Computed values

Q: What does LDA give for B6NbSc2 (space group P6/mmm, No. 191) ([11-20]–[1-100] shear strain: +5.4%)?
A: The theoretical band gap is 0.0 eV.

Q: What does r²SCAN give for GeNi3SiTi (space group P-6m2, No. 187)?
A: The reflectance at 589 nm is 45.25 %, the refractive index at 589 nm is 3.273, the extinction coefficient at 589 nm is 2.378, the refractive index at 193 nm is 1.858 and the extinction coefficient at 193 nm is 2.362.